According to r²SCAN, AgGa₃ (R3̄m) has a Fermi velocity (RMS average) of 12.86 10⁵ m/s, a Drude plasma frequency for E ∥ a of 9.42 eV, an ω_p (E ∥ b) of 9.42 eV and a c-axis plasma energy ħω_p of 6.62 eV.